First-principles data

[r²SCAN+rVV10] trigonal HgAs2O6 in P-31m: ρ = 7.25 g/cm3, E_hull (compound itself excluded from the hull) = -71 meV atom⁻¹, cohesive energy (E_coh) = 3.87 eV/atom
[r²SCAN+rVV10] In4AsTe3 in I4/mmm, neutral In vacancy: total magnetic moment change ΔM upon vacancy formation = 0.00 μB